amorphous InGaO_x (In/Ga = 1/5), Ga atom (neighbours O at 1.83, 1.90, 2.12 and 2.24 Å; H at 1.58 Å; nearest metal Ga at 2.88 Å; 1.58 Å from the defect) at an O vacancy holding two H (charge +2; as one H on metal and a hydroxyl; the missing O was bonded to 3 Ga; nearest metals Ga at 1.9 Å, Ga at 2.2 Å, Ga at 2.3 Å, In at 3.5 Å and Ga at 3.7 Å); HSE06 on r2SCAN geometries (remark: such values missed their lab check; a learned potential made the glass); quadrupole coupling C_Q of ⁷¹Ga 33.2 MHz; field-gradient asymmetry η 0.22